Ru-site K in amorphous Ru<sub>70</sub>Ta<sub>30</sub>, unweighted average over sites by RPBE on r²SCAN geometries (remark: not checked against measurements; a learned potential made the glass; some hops differ from the host atom's; only 1 site gave a value; sites were chosen for an easy hop of the host's atom) → binding energy to a neighboring Ru vacancy (positive = attractive) 2.78 eV